Calculated properties

Crystal	System	Functional	Ionization potential [eV]
AlN	(0001) film, about 15 Å thick, with In for the outermost Al	HSE06@PBE	3.33